Simulation summary

According to PBE, Zr$_{3}$Si$_{3}$N$_{8}$ (space group P$\bar{6}$) (+1.6% biaxial strain in the (0001) plane) has a ΔE vs. the undeformed cell of 5.843 meV per atom and a mean in-plane stress (negative in compression) of 4.647 GPa.

At the PBE level, the barium bismuth arsenide Ba$_{4}$BiAs (space group Cmcm) (+2.25% biaxial strain in the (100) plane) (remark: doubtful) shows a ΔE vs. the undeformed cell of 7.100 meV per atom.

At the PET-OMAD-S+D3(BJ) (machine-learned potential) level, chalcopyrite ZnSnP$_{2}$ (+2.4% biaxial strain in the (100) plane, other dimensions held) shows a ΔE vs. the undeformed cell of 12.28 meV per atom and a mean in-plane stress (negative in compression) of 3.601 GPa.

According to MEAM (force field), the Mn-Fe compound MnFe$_{3}$ (space group P2/m) (+3.38% shear strain between [001] and [010]) has a ΔE vs. the undeformed cell of 4.215 meV per atom and a shear stress component of 3.366 GPa.